{"formula": "Al_Ti substitution in the TiN(001)/amorphous Al2O3/TiN(001) sandwich", "case": "in the interfacial atomic layer of the electrode at interface 1, 5 N and 1 O nearest neighbours, areal density 8.6×10¹³ cm⁻²", "xc": "r²SCAN", "remark": "one site in one model", "d(Al–O), shortest bond of the Al atom [Å]": 1.97, "Bader charge of the Al atom [e]": 2.55}
{"formula": "Al on N's site in a stack of orthorhombic Hf0.5Zr0.5O2 between TiN(111) electrodes with 5.6 more O per nm²", "case": "in the electrode's outer plane at interface 1, at a site bonded to 6 Ti, 6.3×10¹³ per cm²", "xc": "r²SCAN", "remark": "one site in one model; the defect moves or rebonds away from this site", "d(Al–O), shortest bond of the Al atom [Å]": 1.85, "Bader charge of the Al atom [e]": 1.60}